DFT results

1. Ag2NiSn (space group P4/nmm): PBE volume 17.4 Å³ per atom
2. Rh6LuLaB4 (space group P6/mmm, No. 191), neutral Lu_{Rh} center, simulation box of 36 atoms: r2SCAN average outward relaxation of the first-neighbor shell around the defect 0.259 Å, displacement d_max of the most displaced host atom 0.706 Å
3. YScAlN3 (space group C2/c): r2SCAN bulk modulus B_0 194 GPa
4. B1 PbSe, neutral V_{Pb} center, 32-atom supercell, Pb-rich conditions: PET-OMat-S (machine-learned potential) E_f 1.94 eV